Relaxed structures from a DFT study of interstitial Mn at the Lomer edge dislocation in Si (Fd-3m)

They can include metastable forms and reference structures, such as a clean host or a free molecule. Learned potentials proposed many of the starting structures, and made any amorphous part.

The defect in the dipole's cell (MnSi560, charge +2, net moment 5 μB), relaxed in r2SCAN:
561
Lattice="19.118 -19.3038 -1.9265 19.1181 19.3038 1.9234 0 0 15.3992" pbc="T T T"
Si 19.222 -17.263 0.003
Si 21.23 -15.865 -0.008
Si 17.427 -15.842 -0.034
Si 15.894 -11.674 -0.012
Si 19.635 -11.719 -0.022
Si 23.474 -11.731 -0.005
Si 12.123 -11.532 -0.025
Si 25.454 -10.367 -0.003
Si 10.181 -10.279 -0.004
Si 14.052 -10.282 0.001
Si 17.784 -10.309 0.001
Si 21.565 -10.334 -0.005
Si 8.273 -6.469 -0.001
Si 12.115 -6.466 -0.002
Si 15.826 -6.303 -0.003
Si 19.529 -6.189 -0.003
Si 23.395 -6.164 -0.003
Si 27.346 -6.037 -0.002
Si 31.272 -6.039 -0.002
Si 10.192 -5.235 -0.001
Si 6.489 -5.021 -0.001
Si 13.897 -5.017 -0.001
Si 17.578 -4.81 -0.002
Si 21.395 -4.803 -0.002
Si 25.288 -4.739 -0.003
Si 33.335 -4.746 -0.004
Si 29.31 -4.577 -0.004
Si 9.005 -1.244 -0.001
Si 11.386 -1.242 -0.001
Si 5.416 -0.766 0
Si 14.976 -0.762 -0.002
Si 1.548 -0.712 0.001
Si 18.847 -0.708 -0.002
Si 22.718 -0.668 -0.002
Si 35.917 -0.676 0
Si 31.93 -0.565 -0.008
Si 26.658 -0.548 -0.003
Si 34.511 2.049 1.844
Si 18.858 -18.602 1.924
Si 21.419 -14.506 1.923
Si 17.66 -14.432 1.924
Si 19.606 -13.053 1.923
Si 23.41 -13.129 1.922
Si 15.824 -12.979 1.923
Si 10.193 -9.004 1.924
Si 14.051 -8.997 1.923
Si 17.783 -8.973 1.923
Si 21.553 -8.947 1.922
Si 25.45 -8.934 1.923
Si 29.312 -8.928 1.923
Si 8.258 -7.743 1.924
Si 12.123 -7.739 1.924
Si 15.894 -7.612 1.923
Si 19.63 -7.554 1.923
Si 23.473 -7.565 1.922
Si 27.377 -7.484 1.922
Si 10.194 -3.99 1.924
Si 6.585 -3.721 1.924
Si 13.805 -3.718 1.924
Si 17.388 -3.455 1.923
Si 21.213 -3.434 1.923
Si 33.46 -3.351 1.923
Si 25.158 -3.343 1.922
Si 29.3 -3.119 1.923
Si 8.505 -2.475 1.924
Si 11.882 -2.475 1.924
Si 4.989 -2.098 1.925
Si 15.401 -2.094 1.923
Si 19.198 -2.05 1.923
Si 23.054 -2.019 1.923
Si 35.564 -2.028 1.922
Si 27.053 -1.896 1.922
Si 31.558 -1.913 1.92
Si 7.945 1.895 1.924
Si 12.451 1.896 1.924
Si 3.949 2.018 1.924
Si 16.451 2.022 1.923
Si 20.308 2.055 1.923
Si 24.104 2.098 1.923
Si 27.622 2.481 1.92
Si 30.99 2.456 1.925
Si 10.197 3.111 1.924
Si 6.051 3.344 1.923
Si 14.345 3.344 1.924
Si 18.291 3.438 1.924
Si 22.117 3.462 1.923
Si 25.698 3.726 1.922
Si 32.892 3.727 1.897
Si 29.316 3.993 1.914
Si 8.26 7.483 1.924
Si 12.132 7.482 1.924
Si 16.037 7.569 1.924
Si 19.878 7.563 1.924
Si 23.609 7.625 1.922
Si 27.376 7.749 1.921
Si 10.196 8.926 1.924
Si 14.057 8.933 1.924
Si 17.954 8.957 1.924
Si 21.72 8.987 1.923
Si 25.451 9.013 1.923
Si 23.681 12.995 1.923
Si 16.111 13.134 1.925
Si 19.976 13.11 1.925
Si 18.109 14.497 1.925
Si 21.928 14.488 1.923
Si 19.222 -17.263 3.844
Si 23.475 -11.731 3.85
Si 25.454 -10.367 3.848
Si 14.052 -10.282 3.845
Si 17.785 -10.309 3.845
Si 21.565 -10.334 3.849
Si 8.273 -6.47 3.85
Si 12.115 -6.466 3.849
Si 15.826 -6.303 3.849
Si 19.529 -6.189 3.848
Si 23.395 -6.164 3.848
Si 27.346 -6.038 3.848
Si 31.272 -6.04 3.848
Si 10.193 -5.235 3.849
Si 6.489 -5.021 3.849
Si 13.897 -5.018 3.849
Si 17.579 -4.81 3.848
Si 21.395 -4.804 3.848
Si 25.288 -4.739 3.848
Si 33.335 -4.748 3.848
Si 29.309 -4.578 3.848
Si 9.005 -1.244 3.849
Si 11.386 -1.243 3.849
Si 5.418 -0.767 3.85
Si 14.976 -0.762 3.848
Si 1.553 -0.717 3.85
Si 18.847 -0.708 3.848
Si 22.718 -0.668 3.848
Si 35.919 -0.673 3.847
Si 31.934 -0.561 3.847
Si 26.656 -0.549 3.848
Si 7.549 0.546 3.849
Si 12.843 0.547 3.849
Si 3.611 0.667 3.85
Si 16.784 0.67 3.848
Si 20.656 0.712 3.848
Si 34.087 0.731 3.847
Si 24.525 0.766 3.848
Si 28.106 1.245 3.847
Si 30.486 1.23 3.848
Mn 34.724 3.466 3.847
Si 10.197 4.572 3.849
Si 6.178 4.739 3.849
Si 14.219 4.74 3.849
Si 18.111 4.808 3.849
Si 21.924 4.816 3.849
Si 25.598 5.023 3.848
Si 32.925 5.1 3.846
Si 29.286 5.223 3.847
Si 8.238 6.037 3.849
Si 12.158 6.035 3.849
Si 16.11 6.168 3.849
Si 19.973 6.197 3.849
Si 23.672 6.314 3.848
Si 27.375 6.477 3.848
Si 31.144 6.543 3.847
Si 17.956 10.346 3.849
Si 21.723 10.321 3.848
Si 25.456 10.295 3.848
Si 14.057 10.368 3.849
Si 16.037 11.732 3.849
Si 19.877 11.742 3.849
Si 23.611 11.682 3.848
Si 12.131 11.818 3.849
Si 22.122 15.842 3.849
Si 20.311 17.248 3.848
Si 21.23 -15.865 3.853
Si 17.427 -15.843 3.88
Si 15.895 -11.674 3.859
Si 19.636 -11.719 3.868
Si 12.123 -11.532 3.873
Si 10.181 -10.279 3.852
Si 18.295 15.866 3.852
Si 18.855 -18.594 5.779
Si 17.582 -14.466 5.791
Si 21.404 -14.495 5.777
Si 19.545 -13.103 5.779
Si 23.404 -13.133 5.774
Si 15.827 -12.982 5.783
Si 10.192 -9.003 5.779
Si 14.052 -9.003 5.775
Si 17.782 -8.978 5.775
Si 21.553 -8.948 5.777
Si 25.45 -8.934 5.773
Si 29.312 -8.928 5.773
Si 8.257 -7.742 5.775
Si 12.125 -7.743 5.772
Si 15.894 -7.615 5.773
Si 19.629 -7.558 5.772
Si 23.473 -7.565 5.773
Si 27.376 -7.484 5.773
Si 10.194 -3.99 5.774
Si 6.585 -3.722 5.774
Si 13.805 -3.718 5.774
Si 17.388 -3.456 5.773
Si 21.213 -3.434 5.773
Si 33.46 -3.351 5.773
Si 25.158 -3.343 5.773
Si 29.3 -3.119 5.772
Si 8.505 -2.476 5.774
Si 11.882 -2.476 5.774
Si 4.989 -2.098 5.775
Si 15.401 -2.094 5.773
Si 19.198 -2.05 5.773
Si 23.054 -2.019 5.773
Si 35.564 -2.028 5.772
Si 27.053 -1.896 5.773
Si 31.559 -1.913 5.775
Si 7.944 1.894 5.774
Si 12.45 1.896 5.774
Si 3.948 2.018 5.775
Si 16.451 2.022 5.774
Si 20.308 2.055 5.773
Si 24.104 2.098 5.774
Si 27.622 2.48 5.774
Si 30.99 2.457 5.77
Si 10.197 3.111 5.774
Si 6.051 3.344 5.775
Si 14.345 3.343 5.774
Si 18.291 3.438 5.774
Si 22.117 3.462 5.774
Si 25.698 3.725 5.774
Si 32.894 3.727 5.796
Si 29.315 3.993 5.78
Si 8.26 7.483 5.774
Si 12.132 7.482 5.774
Si 16.037 7.569 5.774
Si 19.878 7.563 5.774
Si 23.609 7.625 5.773
Si 27.377 7.748 5.775
Si 10.196 8.926 5.774
Si 14.058 8.933 5.774
Si 17.954 8.956 5.774
Si 21.72 8.987 5.773
Si 25.452 9.012 5.773
Si 23.682 12.994 5.773
Si 16.111 13.133 5.774
Si 19.977 13.108 5.774
Si 18.111 14.494 5.774
Si 21.929 14.487 5.773
Si 34.513 2.048 5.85
Si 19.209 -17.249 7.701
Si 21.224 -15.867 7.7
Si 17.398 -15.847 7.703
Si 15.894 -11.669 7.707
Si 19.632 -11.733 7.702
Si 23.473 -11.731 7.698
Si 12.126 -11.549 7.702
Si 25.453 -10.368 7.698
Si 10.19 -10.289 7.699
Si 14.048 -10.287 7.7
Si 17.787 -10.314 7.699
Si 21.557 -10.342 7.698
Si 8.273 -6.47 7.7
Si 12.116 -6.468 7.698
Si 15.826 -6.304 7.699
Si 19.529 -6.191 7.697
Si 23.395 -6.164 7.698
Si 27.347 -6.037 7.697
Si 31.272 -6.039 7.698
Si 10.193 -5.236 7.698
Si 6.489 -5.021 7.7
Si 13.898 -5.019 7.698
Si 17.578 -4.811 7.697
Si 21.394 -4.805 7.697
Si 25.287 -4.739 7.698
Si 33.335 -4.746 7.699
Si 29.31 -4.577 7.699
Si 9.005 -1.244 7.699
Si 11.386 -1.243 7.699
Si 5.416 -0.766 7.699
Si 14.976 -0.763 7.698
Si 1.548 -0.712 7.698
Si 18.847 -0.708 7.698
Si 22.718 -0.668 7.698
Si 35.917 -0.676 7.694
Si 31.93 -0.565 7.703
Si 26.658 -0.547 7.698
Si 7.549 0.546 7.699
Si 12.842 0.547 7.699
Si 3.61 0.668 7.701
Si 16.784 0.67 7.698
Si 20.656 0.712 7.698
Si 24.526 0.766 7.699
Si 28.112 1.245 7.699
Si 30.494 1.241 7.707
Si 10.197 4.572 7.699
Si 6.175 4.741 7.7
Si 14.219 4.74 7.699
Si 18.111 4.808 7.699
Si 21.926 4.817 7.699
Si 25.603 5.025 7.699
Si 33.02 5.038 7.713
Si 29.306 5.24 7.703
Si 8.236 6.036 7.699
Si 12.158 6.035 7.699
Si 16.11 6.168 7.699
Si 19.974 6.197 7.699
Si 23.675 6.313 7.698
Si 27.385 6.474 7.699
Si 31.224 6.474 7.703
Si 17.956 10.346 7.699
Si 21.722 10.321 7.698
Si 25.455 10.295 7.698
Si 14.057 10.368 7.699
Si 16.037 11.732 7.7
Si 19.877 11.742 7.699
Si 23.611 11.682 7.698
Si 12.131 11.818 7.699
Si 22.122 15.842 7.698
Si 18.295 15.867 7.697
Si 20.312 17.248 7.699
Si 34.074 0.712 7.764
Si 18.852 -18.596 9.623
Si 17.582 -14.48 9.623
Si 21.401 -14.494 9.622
Si 19.538 -13.106 9.623
Si 23.402 -13.134 9.622
Si 15.827 -12.992 9.623
Si 10.194 -9.009 9.624
Si 14.049 -9.001 9.623
Si 17.784 -8.977 9.623
Si 21.553 -8.951 9.622
Si 25.449 -8.934 9.622
Si 29.312 -8.928 9.622
Si 8.26 -7.746 9.624
Si 12.124 -7.742 9.623
Si 15.894 -7.617 9.623
Si 19.629 -7.557 9.622
Si 23.472 -7.567 9.622
Si 27.376 -7.484 9.622
Si 10.195 -3.992 9.624
Si 6.584 -3.721 9.624
Si 13.805 -3.719 9.623
Si 17.388 -3.456 9.622
Si 21.212 -3.435 9.622
Si 25.158 -3.342 9.622
Si 33.459 -3.347 9.622
Si 29.3 -3.118 9.624
Si 8.506 -2.477 9.623
Si 11.882 -2.476 9.624
Si 4.988 -2.097 9.625
Si 15.401 -2.095 9.623
Si 19.197 -2.051 9.623
Si 23.053 -2.02 9.623
Si 35.564 -2.026 9.626
Si 27.052 -1.895 9.623
Si 31.554 -1.911 9.632
Si 7.944 1.895 9.624
Si 12.45 1.896 9.624
Si 3.946 2.021 9.625
Si 16.45 2.022 9.623
Si 20.306 2.055 9.623
Si 24.1 2.099 9.623
Si 34.522 2.108 9.637
Si 27.617 2.48 9.623
Si 30.994 2.477 9.627
Si 10.197 3.111 9.624
Si 6.05 3.343 9.624
Si 14.344 3.343 9.624
Si 18.29 3.438 9.623
Si 22.114 3.462 9.624
Si 25.694 3.724 9.623
Si 32.915 3.719 9.628
Si 29.307 3.993 9.626
Si 8.26 7.483 9.624
Si 12.132 7.482 9.624
Si 16.037 7.569 9.624
Si 19.878 7.563 9.624
Si 23.61 7.625 9.623
Si 27.377 7.75 9.623
Si 10.196 8.926 9.624
Si 14.057 8.933 9.624
Si 17.954 8.956 9.624
Si 21.72 8.987 9.623
Si 25.452 9.012 9.623
Si 23.681 12.994 9.623
Si 16.111 13.134 9.624
Si 19.976 13.11 9.623
Si 18.109 14.497 9.623
Si 21.928 14.488 9.624
Si 19.209 -17.248 11.545
Si 21.224 -15.867 11.545
Si 17.398 -15.847 11.543
Si 15.894 -11.668 11.539
Si 19.632 -11.733 11.543
Si 23.473 -11.731 11.546
Si 12.126 -11.549 11.544
Si 25.453 -10.368 11.547
Si 10.19 -10.289 11.548
Si 14.048 -10.287 11.546
Si 17.787 -10.314 11.547
Si 21.557 -10.342 11.546
Si 8.272 -6.469 11.547
Si 12.115 -6.468 11.548
Si 15.826 -6.304 11.547
Si 19.529 -6.191 11.547
Si 23.395 -6.164 11.546
Si 27.346 -6.038 11.547
Si 31.271 -6.039 11.547
Si 10.193 -5.236 11.549
Si 6.489 -5.021 11.548
Si 13.897 -5.019 11.548
Si 17.578 -4.811 11.547
Si 21.394 -4.805 11.548
Si 25.287 -4.739 11.547
Si 33.334 -4.745 11.547
Si 29.308 -4.579 11.547
Si 9.005 -1.244 11.548
Si 11.386 -1.243 11.549
Si 5.416 -0.765 11.549
Si 14.976 -0.763 11.548
Si 1.545 -0.71 11.549
Si 18.847 -0.708 11.548
Si 22.717 -0.667 11.548
Si 35.906 -0.667 11.547
Si 26.657 -0.546 11.547
Si 31.95 -0.549 11.547
Si 7.549 0.546 11.549
Si 12.842 0.547 11.548
Si 3.608 0.668 11.549
Si 16.784 0.67 11.548
Si 20.655 0.712 11.548
Si 24.524 0.766 11.548
Si 34.089 0.753 11.547
Si 28.112 1.244 11.547
Si 30.493 1.24 11.547
Si 10.196 4.572 11.549
Si 6.174 4.741 11.549
Si 14.219 4.74 11.549
Si 18.111 4.808 11.548
Si 21.925 4.817 11.548
Si 25.603 5.025 11.548
Si 33.014 5.032 11.546
Si 29.308 5.243 11.547
Si 8.236 6.036 11.549
Si 12.157 6.035 11.549
Si 16.11 6.168 11.549
Si 19.974 6.197 11.548
Si 23.676 6.313 11.548
Si 27.385 6.474 11.547
Si 31.228 6.476 11.547
Si 17.955 10.347 11.549
Si 21.722 10.323 11.548
Si 25.455 10.295 11.548
Si 14.057 10.368 11.549
Si 16.037 11.732 11.549
Si 19.876 11.744 11.548
Si 23.611 11.683 11.548
Si 12.131 11.818 11.549
Si 22.12 15.845 11.547
Si 18.294 15.868 11.547
Si 20.309 17.252 11.548
Si 18.855 -18.594 13.467
Si 17.582 -14.465 13.453
Si 21.404 -14.495 13.467
Si 19.545 -13.103 13.466
Si 23.404 -13.133 13.47
Si 15.826 -12.981 13.463
Si 10.191 -9.003 13.468
Si 14.052 -9.003 13.47
Si 17.781 -8.977 13.47
Si 21.553 -8.948 13.468
Si 25.45 -8.934 13.471
Si 29.312 -8.928 13.472
Si 8.257 -7.742 13.473
Si 12.125 -7.743 13.474
Si 15.894 -7.615 13.472
Si 19.628 -7.558 13.473
Si 23.473 -7.565 13.471
Si 27.376 -7.484 13.472
Si 10.194 -3.99 13.473
Si 6.584 -3.721 13.474
Si 13.805 -3.718 13.472
Si 17.388 -3.456 13.472
Si 21.213 -3.434 13.472
Si 25.158 -3.342 13.472
Si 33.458 -3.347 13.472
Si 29.3 -3.118 13.47
Si 8.505 -2.475 13.473
Si 11.882 -2.476 13.474
Si 4.988 -2.097 13.474
Si 15.401 -2.094 13.472
Si 19.197 -2.05 13.473
Si 23.054 -2.019 13.472
Si 35.564 -2.026 13.467
Si 27.052 -1.895 13.471
Si 31.554 -1.911 13.463
Si 7.944 1.895 13.473
Si 12.45 1.896 13.473
Si 3.946 2.021 13.473
Si 16.45 2.022 13.473
Si 20.306 2.055 13.473
Si 24.099 2.098 13.472
Si 34.522 2.108 13.456
Si 27.617 2.48 13.47
Si 30.994 2.477 13.468
Si 10.197 3.111 13.473
Si 6.05 3.343 13.473
Si 14.344 3.343 13.474
Si 18.29 3.438 13.473
Si 22.114 3.462 13.473
Si 25.694 3.724 13.472
Si 32.915 3.719 13.465
Si 29.307 3.993 13.468
Si 8.26 7.483 13.473
Si 12.132 7.482 13.474
Si 16.037 7.57 13.474
Si 19.878 7.563 13.473
Si 23.609 7.626 13.472
Si 27.377 7.75 13.471
Si 10.196 8.926 13.474
Si 14.057 8.934 13.474
Si 17.954 8.957 13.474
Si 21.72 8.987 13.473
Si 25.452 9.012 13.473
Si 23.68 12.996 13.472
Si 16.11 13.135 13.474
Si 19.976 13.111 13.473
Si 18.109 14.498 13.474
Si 21.926 14.49 13.473
Si 34.074 0.712 15.33
Si 7.549 0.546 15.398
Si 12.842 0.547 15.398
Si 3.609 0.668 15.398
Si 16.784 0.67 15.398
Si 20.656 0.712 15.397
Si 24.526 0.766 15.397
Si 28.111 1.245 15.394
Si 30.493 1.24 15.387
Si 10.197 4.572 15.398
Si 6.175 4.741 15.397
Si 14.219 4.74 15.398
Si 18.111 4.808 15.398
Si 21.926 4.817 15.398
Si 25.603 5.025 15.396
Si 33.02 5.038 15.38
Si 29.306 5.24 15.391
Si 8.236 6.036 15.398
Si 12.158 6.035 15.398
Si 16.11 6.168 15.399
Si 19.974 6.197 15.398
Si 23.675 6.313 15.397
Si 27.385 6.474 15.396
Si 31.224 6.475 15.39
Si 17.955 10.347 15.399
Si 21.721 10.323 15.398
Si 25.454 10.296 15.397
Si 14.057 10.368 15.399
Si 16.037 11.732 15.399
Si 19.876 11.744 15.398
Si 23.61 11.684 15.397
Si 12.131 11.818 15.398
Si 22.12 15.845 15.399
Si 18.294 15.868 15.4
Si 20.309 17.251 15.397
